First-principles data

DFT-PBEsol predicts that zincblende GaSb (F-43m) has a volume of 28.5 Å³ per atom.